DFT results

Q: What does r²SCAN on r²SCAN+rVV10 geometries give for a surface Mo atom (bonded to H and 10 Mo; level with the adsorbate-free surface's top heavy atom; one of 2 alike) beside reacted MeSH (split into CH3S (on Mo) and H (on Mo)) on bare Mo(110) (coverage 0.89 per nm²) (remark: other products may be lower)?
A: The Bader charge of Mo (ground state) is 0.07 e and the Bader charge of Mo (with the core hole, counting its charge) is -0.36 e.